Calculated properties

Ti₃ZrC₃ (No. 63)
functional: PBEsol
remark: without LO-TO splitting
highest-frequency Γ mode without LO–TO splitting: 675 1/cm

PbSi₅Ge₆ (No. 156)
functional: PET-OMat-S (machine-learned potential)
remark: without LO-TO splitting
highest-frequency Γ mode without LO–TO splitting: 453 1/cm

MgCd₄S₄Se (No. 44)
functional: PBEsol
remark: without LO-TO splitting
highest-frequency Γ mode without LO–TO splitting: 348 1/cm

BAl₆P₆Sb (No. 160)
functional: PET-OMAD-S (machine-learned potential)
remark: without LO-TO splitting
highest-frequency Γ mode without LO–TO splitting: 700 1/cm

Ru₂Co₅ (No. 166)
functional: SevenNet-0 (machine-learned potential)
remark: without LO-TO splitting
highest-frequency Γ mode without LO–TO splitting: 284 1/cm

VIr₄Fe₃ (No. 139)
functional: PET-OMat-S (machine-learned potential)
remark: not the ground state; doubtful: it relaxed to a cell whose proportions differ from the given one's by over 8%; without LO-TO splitting
highest-frequency Γ mode without LO–TO splitting: 284 1/cm

Cs₂PtBi₂ (No. 63)
functional: PET-OMat-S (machine-learned potential)
remark: without LO-TO splitting
highest-frequency Γ mode without LO–TO splitting: 170 1/cm

Cd₅Cu (No. 123)
functional: AM05
remark: without LO-TO splitting
highest-frequency Γ mode without LO–TO splitting: 171 1/cm

Cr₈N (No. 136)
functional: r2SCAN
remark: without LO-TO splitting
highest-frequency Γ mode without LO–TO splitting: 740 1/cm

BaTiSe₃ (No. 156)
functional: PBEsol
remark: without LO-TO splitting
highest-frequency Γ mode without LO–TO splitting: 295 1/cm

HfW₃N₂ (No. 99)
functional: PET-OMat-S (machine-learned potential)
remark: without LO-TO splitting
highest-frequency Γ mode without LO–TO splitting: 625 1/cm

Y₄BiS₃ (No. 139)
functional: PET-OMat-S (machine-learned potential)
remark: without LO-TO splitting
highest-frequency Γ mode without LO–TO splitting: 318 1/cm